First-principles data

r2SCAN run on Ca9Mn2N8 (space group Cm) finished: elastic stiffness C11 = 107 GPa, elastic stiffness C12 = 42.9 GPa, elastic stiffness C13 = 40.7 GPa, elastic stiffness C22 = 166 GPa, elastic stiffness C23 = 49.4 GPa, elastic stiffness C33 = 84.6 GPa
r²SCAN+rVV10 run on PtIr2Te6 (space group C2/m, monoclinic) finished: elastic stiffness C11 = 195 GPa, elastic stiffness C12 = 70.2 GPa, elastic stiffness C13 = 77.6 GPa, elastic stiffness C22 = 175 GPa, elastic stiffness C23 = 57.7 GPa, elastic stiffness C33 = 98.2 GPa
r2SCAN run on LaNiGe (space group P-6m2, hexagonal) finished: elastic stiffness C11 = 138 GPa, elastic stiffness C12 = 95.7 GPa, elastic stiffness C13 = 61.3 GPa, elastic stiffness C33 = 127 GPa, elastic stiffness C44 = 25.4 GPa
r2SCAN run on Ca2Rh2Sn3 (space group C2/m, monoclinic) finished: elastic stiffness C44 = 61.3 GPa, elastic stiffness C55 = 39.0 GPa, elastic stiffness C66 = 28.6 GPa, elastic stiffness C15 = 4.6 GPa, elastic stiffness C25 = 1.6 GPa, elastic stiffness C35 = 25.8 GPa
r2SCAN run on Sc2Pt2Al3Si (space group Cm) finished: elastic stiffness C46 = 3.7 GPa
r²SCAN+rVV10 run on La2PtSe (space group R-3m, rhombohedral) finished: elastic stiffness C11 = 108 GPa, elastic stiffness C12 = 46.3 GPa, elastic stiffness C13 = 53.4 GPa, elastic stiffness C33 = 125 GPa, elastic stiffness C44 = 20.2 GPa, elastic stiffness C14 = 4.0 GPa
r2SCAN run on Nb5Mo3 (space group P4/mmm, tetragonal) finished: elastic stiffness C11 = 368 GPa, elastic stiffness C12 = 126 GPa, elastic stiffness C13 = 137 GPa, elastic stiffness C33 = 342 GPa, elastic stiffness C44 = 39.1 GPa, elastic stiffness C66 = 40.0 GPa
r2SCAN run on calcium iron arsenide (space group I4/mmm, tetragonal) finished: elastic stiffness C11 = 124 GPa, elastic stiffness C12 = 41.1 GPa, elastic stiffness C13 = 39.7 GPa, elastic stiffness C33 = 79.8 GPa, elastic stiffness C44 = 11.4 GPa, elastic stiffness C66 = 45.5 GPa
r2SCAN run on Ca5Ti2N6 (space group P-1) finished: elastic stiffness C45 = -2.6 GPa, elastic stiffness C46 = 4.5 GPa, elastic stiffness C56 = -5.0 GPa
r2SCAN run on Co5Ir3 (space group Cmmm, orthorhombic) finished: elastic stiffness C11 = 322 GPa, elastic stiffness C12 = 194 GPa, elastic stiffness C13 = 197 GPa, elastic stiffness C22 = 342 GPa, elastic stiffness C23 = 187 GPa, elastic stiffness C33 = 338 GPa
r2SCAN run on Mg3ZnO4 (space group R-3m, rhombohedral) finished: elastic stiffness C11 = 342 GPa, elastic stiffness C12 = 94.4 GPa, elastic stiffness C13 = 80.9 GPa, elastic stiffness C33 = 358 GPa, elastic stiffness C44 = 94.3 GPa, elastic stiffness C14 = 25.5 GPa
r²SCAN+U run on MoPO4 (space group Cmcm, orthorhombic) finished: elastic stiffness C11 = 290 GPa, elastic stiffness C12 = 85.5 GPa, elastic stiffness C13 = 134 GPa, elastic stiffness C22 = 130 GPa, elastic stiffness C23 = 68.4 GPa, elastic stiffness C33 = 160 GPa
r²SCAN+rVV10 run on CrSBr (space group Pmmn) finished: elastic stiffness C44 = 16.2 GPa, elastic stiffness C55 = 17.7 GPa, elastic stiffness C66 = 35.6 GPa
r²SCAN+rVV10 run on C13H12MnN8 (space group P-1, triclinic) finished: elastic stiffness C11 = 16.3 GPa, elastic stiffness C12 = 9.2 GPa, elastic stiffness C13 = 11.6 GPa, elastic stiffness C22 = 23.5 GPa, elastic stiffness C23 = 12.8 GPa, elastic stiffness C33 = 22.5 GPa
r²SCAN+U run on BaFe4InO7 (space group P2_1, monoclinic) finished: elastic stiffness C44 = 49.9 GPa, elastic stiffness C55 = 29.1 GPa, elastic stiffness C66 = 48.4 GPa, elastic stiffness C15 = 1.3 GPa, elastic stiffness C25 = -0.3 GPa, elastic stiffness C35 = -4.0 GPa
r2SCAN run on Cr2Pd9Te (space group P4/mmm, tetragonal) finished: elastic stiffness C11 = 193 GPa, elastic stiffness C12 = 143 GPa, elastic stiffness C13 = 144 GPa, elastic stiffness C33 = 187 GPa, elastic stiffness C44 = 57.5 GPa, elastic stiffness C66 = 67.3 GPa